Calculated properties

1. GaInO4Zn (space group P2/m), aluminum at the gallium position adjacent to fluorine in an interstitial position, cation-ordered structure, total magnetic moment 2 μB for q = +1 and 1 μB for q = 0: HISS (remark: the same atoms are lower as another defect; from an extrapolated curve; such values missed their lab check) Franck–Condon relaxation energy in charge state +1 after a vertical transition from charge state 0 1.31 eV, mean number of phonons emitted (Huang–Rhys factor) on relaxing in charge state +1 from the charge 0 geometry 41
2. HfO4Zr (space group Pc), lanthanum at the zirconium position adjacent to titanium at the hafnium position, polar orthorhombic phase, Hf and Zr in alternate (001) planes, charge -2, spin 1/2, about C1 symmetry, nucleus: Zr with 7 O at 2.05 to 2.26 Å, 3.47 Å from the atom with the most spin: HSE06 (remark: hardly checked against measurements for such a metal; the isotropic part is numerically unsure by about 3 MHz; the isotropic part lacks core polarization) ⁹¹Zr hyperfine interaction tensor eigenvalue closest to zero -2.35 MHz, zirconium-91 principal hyperfine coupling (intermediate in magnitude) -2.64 MHz, zirconium-91 principal hyperfine coupling (largest in magnitude) -3.20 MHz
3. fluorinated monoclinic HfO2(-111), with 18.3 F per nm², one impact of a neutral 50 eV Xe atom, incident along the normal, aimed at a point 0.1 Å from the highest Hf atom, on a line that passes 0.54 Å from F 1.8 Å above the top and 0.10 Å from Hf at the top, slab at 0 K, depths below the host's highest atom, negative above it: r2SCAN molecular dynamics (remark: one trajectory, not a mean) ΔPE at 1.3 fs -0.01 eV, ΔPE at 8.9 fs 0.10 eV, ΔPE at 16.5 fs 1.20 eV, ΔPE at 24.3 fs 6.17 eV, ΔPE at 33.9 fs 7.98 eV, ΔPE at 44.3 fs 15.37 eV
4. zinc blende GeSi, chromium in an interstitial position, an ordered alloy, charge +1, spin 5/2, about Td symmetry, nucleus: Si with 4 Ge at 2.40 Å, 6.07 Å from the atom with the most spin, mean of 12 alike: HSE06 (remark: the isotropic part lacks core polarization) ²⁹Si principal hyperfine coupling constant (smallest in magnitude) -0.82 MHz, ²⁹Si hyperfine parameter A_2 (principal values ordered by magnitude) -0.86 MHz, ²⁹Si HF tensor principal value A_ii (largest in magnitude) -1.21 MHz
5. Si(100)-(2×1) surface with every surface dimer terminated by one F per atom, etch step Cl(g) → Cl (on the site's own Si), with the surface's Si-Si parted (the first reaction of Cl• near the Si-Si dimer bond of (*Si)2(*SiF)SiF), simulation cell with a 1.18 nm² cross-section parallel to the surface: r2SCAN+rVV10 (remark: the path was followed in a higher electronic state; without the halogen atom's spin-orbit coupling) ΔZPE of reaction (separated reactants → product) 0.03 eV
6. amorphous SiO2 with 4.1 OH per nm², band of the scissor of CH2 bonded to two C (mixed with the antisymmetric deformation of CH3 bonded to C; one mode per cell) at the reacting site before the step O-H* + O-Si(nPr)Cl2* → (O)2Si(nPr)Cl* + HCl (earlier: Si(nPr)Cl3 binds at O-H and loses Cl as HCl), 1.5 nm² cell: PBEsol (remark: not checked against measurements; one small patch, and a learned potential made the glass) integrated IR absorption intensity per cell, polarised along the surface normal 0.0 km/mol
7. bare anatase TiO2(101), one impact of a neutral 25 eV Ar atom, incident along the normal, aimed at a point 0.1 Å from the highest Ti atom, on a line that passes 1.58 Å from O at the top and 0.10 Å from Ti 0.9 Å below the top, slab at 0 K, depths below the host's highest atom, negative above it: r2SCAN molecular dynamics (remark: one trajectory, not a mean) substrate kinetic energy E_k at 45.8 fs 13.68 eV, substrate kinetic energy E_k at 62.7 fs 12.60 eV, substrate kinetic energy E_k at 79.3 fs 9.77 eV, substrate kinetic energy E_k at 96 fs 7.72 eV, substrate kinetic energy E_k at 114.4 fs 7.79 eV, substrate kinetic energy E_k at 157.3 fs 8.78 eV
8. thermal ALD of NiSi on Ni/Si-terminated NiSi(111) from Ni(dmap)2, then SiH2I2, doses: 10 Pa for 2 s then 100 Pa for 10 s, with 5 s purges, dmap: 1-dimethylamino-2-propoxide: a mean-field microkinetic model on r2SCAN+rVV10//rev-vdW-DF2 (worse than guessing on published processes) (remark: this model missed its lab check; the precursor already loosens a ligand as it lands; the model has no sink for the precursor's carbon, so any that stays limits growth; some by-products' volatility is assumed; saturation is unsure, as dense layers rebuild the surface; self-limited growth, off the film's composition, with solid SiO2 favoured) net GPC (Ni, 300 °C) 0.16 atoms/nm², net GPC (Si, 300 °C) 0.31 atoms/nm²
9. 4H-CSi (space group P6_3mc), niobium at the silicon position, 4H polytype, charge 0, spin 1/2, on the quasi-cubic site of Si, about C1 symmetry, nucleus: Si with 4 C at 1.86 to 1.91 Å, 3.02 Å from the atom with the most spin: DD-PBE0 on HSE06 geometries (remark: not fully relaxed; the isotropic part lacks core polarization) ²⁹Si Fermi contact term -43.1 MHz, anisotropic ²⁹Si hyperfine constant b (A∥ = a + 2b) -1.28 MHz
10. Aurivillius-phase Bi2O9SrTa2 (space group Cmc2_1), cerium at the tantalum position, using elemental reference phases for the atomic chemical potentials: r2SCAN with HSE06 band edges (remark: not checked against measurements) defect formation energy with E_F halfway between the VBM and CBM 1.46 eV, energetically most favorable charge state, Fermi level halfway between VBM and CBM -1 e
11. bare RuO2(110) surface, ordered monolayer of the amine C4H11N (R-NH2 → RNH2*, R = butyl), areal density 3.4 nm⁻², 2-molecule supercell: optB88-vdW on rev-vdW-DF2 geometries (remark: not checked against measurements; r2SCAN+rVV10's magnetism here may be an artefact; noisy by about 0.05 eV) work function of the bare surface 5.75 eV
12. Ga dangling bond with three N back-bonds plus an added O atom near the interface between Al2O3 and Al0.25Ga0.75N(0001), 0.8 Å deep in Al0.25Ga0.75N, interface 1, Ga-face (0001) Al0.25Ga0.75N/Al2O3: HISS (remark: one site in one model; shallow levels aren't counted; a lower structure may be missing; the passivant also bonds to other atoms) most stable defect charge state with the Fermi energy at the valence-band maximum of Al0.25Ga0.75N 1 e, thermodynamically stable charge state at E_F = E_CBM in Al0.25Ga0.75N -1 e